Computed values

| formula | symmetry | case | functional | remark | result |
|---|---|---|---|---|---|
| hydroxylated bixbyite In2O3(111) (3.4 bridging OH nm⁻²) | - | reaction O-H* + SnBr4 → O-SnBr3* + HBr (first ligand exchange), 1.78 nm² cell | r2SCAN+rVV10 | the saddle may be that of another motion | zero-point correction to the activation barrier (from an intermediate) -0.13 eV; zero-point correction to the transition-state energy (relative to the separated reactants) -0.09 eV |
| ordered Ga0.25Al0.75P | #215 | silver substitutional on gallium, an ordered alloy, in the growth that favours it most, with chemical potentials relative to the elements of 0 eV for Ag and -0.97 eV for Ga | r2SCAN with HSE06 band edges | the defect may not keep this charge in a larger cell; not checked against measurements | formation energy with Fermi level at valence band top (charge +2) 2.69 eV |
| reaction Al(CH3CH(CH2)CH3)2(CH3)* → Al(CH3CH(CH2)CH3)2* + CH3* on Al-terminated D023-ZrAl3(110) | - | - | harmonic transition-state theory on optB88-vdW//rev-vdW-DF2 | the same calculation in rev-vdW-DF2 missed its lab check on barriers | log10 of the forward rate constant in s⁻¹ (200 °C) 12.6; log10 of the forward rate constant in s⁻¹ (300 °C) 12.7; log10 of the forward rate constant in s⁻¹ (400 °C) 12.7; log10 of the backward rate constant in s⁻¹ (300 °C, per site at unit coverages) 10.4; log10 of the reaction probability per collision from the gas (300 °C) 0.0 |
| 2H-tungsten diselenide | #194 | nitrogen substitutional on selenium, 2H polytype, at the measured lattice, charge -1, C3v symmetry, local vibrational mode: the 2nd highest of 3, mainly a stretch of W-N, degenerate | DFT-r2SCAN | - | share of the mode's kinetic energy (on the defect's N) 0.96; share of the mode's kinetic energy (on a W 2.02 Å from the defect's N) 0.03; angle of the motion from the c axis (for the defect's N) 36 degrees |
| bare TiN(100) | - | N atom (in C4H12NSi; bonded to H, C and Si, and to Ti of the surface) of the adsorbed product of the step SiH2(NHtBu)2 → SiH2(NHtBu)* + NHtBu*, coverage 0.86 per nm² | RPBE ΔSCF on r2SCAN+rVV10 geometries | its lab check passed, but had no case like this; the program warned about the relaxation's electronic state; the product may have lower forms; the hole is probably overscreened in this small cell | core-level N 1s binding energy (from the Fermi level, calibrated to one measured line) 399.72 eV; core-level N 1s binding-energy shift (relative to the substrate's own line) 2.50 eV |
| monoclinic HfO2(-111) hydroxylated to 2.3 bridged and 2.3 terminal OH groups/nm² | - | F atom (bonded to C) of intact adsorbed CF2, coverage 0.76 per nm² | PBEsol ΔSCF on r2SCAN+rVV10 geometries | its lab check passed, but had no case like this; at best metastable, as a reacted form is lower; a bond of the surface opens | core-level F 1s binding energy (from the vacuum level of the adsorbate-free surface, calibrated to one measured line) 691.30 eV |
| bare Rh(111) surface | - | band of the symmetric Rh-C stretch of C bonded to O and three Rh (mixed with the motion of the slab's own bonds; one mode per cell) at the reacting site after the step Ni(CO)4 → Ni(CO)3* + CO*, 1.0 nm² cell | r2SCAN+rVV10 | such values missed their lab check in r2SCAN+rVV10; the product may have lower forms | harmonic wavenumber 387 cm-1 |
| the aqueous half-reaction [TiF(H2O)5]³⁺ + e⁻ ⇌ [TiF(H2O)5]²⁺ | - | - | ωB97M-V/C-PCM//B3LYP-D4 with no outer waters and a literature proton hydration energy | the same calculation in ωB97M-V/SMD missed its lab check | standard reduction potential vs SHE 2.58 V |
| O_i in a-In-Ga-Zn-O (In:Ga:Zn = 2:1:2) | - | at a site where it rests at charge 0 as a peroxide ion, with O bonded to Ga at 1.88 Å, In at 2.24 Å, and O bonded to In at 2.19 Å, In at 2.24 Å | DFT-HSE06 | a learned potential made the glass; not checked against measurements, and a related check on crystals missed; a single hole may be bound too weakly; one site in one model; includes a lasting rearrangement of the glass; a lower form of another sort isn't counted | effective correlation energy U -0.99 eV |
| corundum (alumina) | - | gallium substitutional on aluminum adjacent to a germanium substitutional on aluminum, charge 0, spin 1/2, about C3 symmetry, nucleus: O with 4 Al at 1.84 to 1.99 Å, 4.19 Å from the atom with the most spin, mean of 3 alike | DFT-HSE06 | this charge is never the stable one | principal ¹⁷O hyperfine value (smallest in size) -4.89 MHz; principal ¹⁷O hyperfine value (middle in size) -4.95 MHz; principal ¹⁷O hyperfine value (largest in size) -7.34 MHz; core-polarization part of the isotropic ¹⁷O hyperfine coupling 0.47 MHz |
| Si3Ge:O (P-4m2, [O] = 7.5×10²⁰ cm⁻³, 2.08% of Si sites) | - | ordered alloy, periodic array of neutral dopants, site beside 2 Si and 2 Ge, at the undoped r2SCAN lattice, site symmetry mm2, no spin-orbit coupling | TASK on r2SCAN geometries | not checked against measurements | band velocity relative to the undoped band's (corrected for the array's band folding, conduction band, at the level that one electron per dopant would reach) 0.90; spectral weight kept by the unfolded band (conduction band, at the level that one electron per dopant would reach) 85 %; share of the band on O (conduction band, at the level that one electron per dopant would reach) 1.4 %; share of the band on the replaced atom before doping (conduction band, at the level that one electron per dopant would reach) 1.5 % |
| amorphous In-Ga-Zn oxide (In:Ga:Zn = 4:1:1) | - | Zn atom (bonded to 4 O; 3.39 Å from the defect) at an O vacancy (charge +2; the missing O was bonded to 3 In; nearest metals In at 2.3 Å, In at 2.5 Å, In at 2.8 Å, In at 3.0 Å and In at 3.1 Å) | DFT-r2SCAN | not checked against measurements; a learned potential made the glass; without the cell's charged background, about 0.2 eV higher per unit of positive charge; with the core hole its sign may differ | initial-state Zn 1s binding-energy shift (relative to its element's mean in the defect-free film) 0.13 eV; initial-state Zn 1s binding-energy shift (relative to the same atom without the defect) -0.15 eV |
| the reaction SiHCl3* → SiCl3* + H* on Co/Si-terminated CoSi(100) precovered with 3.4 CO per nm² | - | 1.17 nm² cell | r2SCAN+rVV10//rev-vdW-DF2 | the same calculation in rev-vdW-DF2 missed its lab check on clean surfaces' barriers; an earlier saddle may be higher; the slab's lower magnetic state isn't used; the clean surface's value is doubtful | energy of the transition state less that on the clean surface, both relative to the gas 0.17 eV |
| interstitial H in amorphous In-W-Zn oxide (In:W:Zn = 3:1:2) | - | mean over sites | HSE06 (relaxed in HSE06) + transition-state theory with r2SCAN prefactors | a learned potential made the glass; not checked against measurements | log10 of the lowest-barrier hop's rate per second (charge +1, the proton moves to another O, at 100 °C) 4.1; log10 of the lowest-barrier hop's rate per second (charge +1, the proton moves to another O, at 250 °C) 6.7; log10 of the lowest-barrier hop's rate per second (charge +1, the proton moves to another O, at 400 °C) 8.1 |
| non-crystalline Ga-Zn oxide of metal composition Ga:Zn = 1:2 | - | O atom (bonded to 4 Zn; 3.73 Å from the defect) at an O vacancy holding two H (charge +2; as one H on metal and a hydroxyl; the missing O was bonded to 1 Ga and 3 Zn; nearest metals Ga at 1.7 Å, Zn at 2.3 Å, Zn at 2.8 Å, Zn at 3.0 Å and Zn at 3.4 Å) | DFT-r2SCAN | such values missed their lab check; a learned potential made the glass | quadrupole coupling C_Q of ¹⁷O 3.85 MHz; field-gradient asymmetry η 0.12 |
| NH2/NH-terminated β-Si3N4(0001) (6.0 and 6.0 nm⁻², respectively) | - | reaction N-InMe2* + N2H4 → N-InMe(NHNH2)* + CH4 (co-reactant's ligand exchange; following N-H* + InMe3 → N-InMe2* + CH4; the grafted In is bonded to one N and two NH2 of the surface), 1.50 nm² cell | r2SCAN+rVV10 | includes a rearrangement of the surface; other bonds change too | zero-point correction to the adsorption energy before reaction 0.00 eV |
| gaseous In(OH) | - | name: hydroxoindium | binary-encounter-Bethe (BEB) theory on G0W0 levels//ωB97X-D3(BJ) | not checked against measurements | total electron-impact ionization cross section at 10 eV 0.135 Å²; total electron-impact ionization cross section at 12 eV 0.621 Å²; total electron-impact ionization cross section at 15 eV 1.51 Å²; total electron-impact ionization cross section at 20 eV 2.81 Å²; total electron-impact ionization cross section at 30 eV 4.54 Å²; total electron-impact ionization cross section at 50 eV 6.24 Å² |
| Al(CH3)3 adsorbed on Al-terminated γ-TiAl(110) precovered with 8.8 Cl per nm² | - | 1.37 nm² cell | rev-vdW-DF2 | the surface itself rearranges; the layer rearranges into a lower form than its reference; an adsorbed state may be short-lived; the layer has a lower arrangement that the search missed; the search may have missed a lower arrangement of the layer; may include a further rebuilding of the surface; the layer is metastable | net Bader charge on the adsorbate 0.06 e; work function change on adsorption -0.45 eV; highest harmonic wavenumber of the adsorbate 3071 cm-1 |
| zinc-blende ZnS | F-43m | Ag on Zn's site, net spin 1 μB at charge 0 and 0 μB at charge -1 | DFT-r2SCAN | such barriers missed their lab check, and real ones can be far lower | Marcus capture barrier (hole capture at charge -1) 0.09 eV |
| baddeleyite (zirconia) | - | magnesium substitutional on zirconium adjacent to a tantalum substitutional on zirconium, in its lowest form at each charge | DFT-r2SCAN | the supercell may bias an open shell's anisotropy; not checked against measurements | slope of the formation energy with tensile biaxial strain in the (001) plane (charge -2, Fermi level at the valence band top) 13 meV/%; slope of the formation energy with tensile strain under uniaxial stress along [100] (charge -2, Fermi level at the valence band top) -70 meV/% |
| wurtzite zinc oxide | #186 | lithium substitutional on zinc adjacent to a sodium substitutional on zinc, charge -1, spin 1/2, about C1 symmetry, nucleus: O with 4 Zn at 1.95 to 1.99 Å, 3.0 Å from the atom with the most spin | DFT-HSE06 | - | principal ¹⁷O hyperfine value (smallest in size) 2.42 MHz; principal ¹⁷O hyperfine value (middle in size) 2.56 MHz; principal ¹⁷O hyperfine value (largest in size) -11.0 MHz; core-polarization part of the isotropic ¹⁷O hyperfine coupling 3.64 MHz |
| crystalline HfF4 | C2/c | etch reaction HfF4(s) + 4 CH3COOH(g) → Hf(CH3COO)4(g) + 4 HF(g) | HSE06-D3(BJ)//r2SCAN+rVV10 | only r2SCAN+rVV10 has a lab check's verdict | overall reaction energy per atom removed 2.74 eV |
| gas-phase dissociative electron attachment e⁻ + TiF3(NMe2) → TiF3 + NMe2⁻ | - | - | CCSD(T)//ωB97X-D3(BJ) | not checked against measurements; some of this molecule's thresholds have a large triples correction | thermochemical threshold energy at 0 K 2.87 eV |
| bare Ir(111) | - | ordered monolayer of the sulfonic acid C12H26O3S (R-SO3H → RSO3* + ½ H2, R = dodecyl), 4.49 molecules per nm², 2 per cell | rev-vdW-DF2 | not checked against measurements; a thicker slab probably binds a little more strongly | reaction energy per molecule (from the uncoated surface and the gas, negative if favourable) -1.86 eV; reaction energy per area (from the uncoated surface and the gas, negative if favourable) -8.4 eV/nm² |